First-principles data

MS2 predicts that a free-standing 2D crystal of SnNBr has a computed band gap of 1.54 eV.
PBEsol0 gives 10H-ZnS in P63mc (at 3 GPa) a computed band gap of 3.98 eV. In the lab, ZnS (phase not stated) shows a band gap of 3.8 eV (n-type).